Hf4TaW3Si4 [I-42m]; HISS; V/N: 16.9 Å³/atom
Cs2SrCaBr6 [Fm-3m]; DFT (r2SCAN); electron band mass: 0.36 m0
TiNbN2 [Pmm2]; DFT (LDA); DOS near EF (about ±0.2 eV): 0.612 states/eV per atom; average Fermi velocity: 2.820 10⁵ m/s
Lu2TaNbSe8 [P2]; hybrid DFT (HSE06); Γ-point frequency of the computational cell's topmost phonon branch: 285.7 cm⁻¹